HfZrO4 (space group P21), (111) surface / r²SCAN / surface energy 1.39 J m⁻²
UNi4Pt (space group F-43m) / r²SCAN / bulk modulus K 202 GPa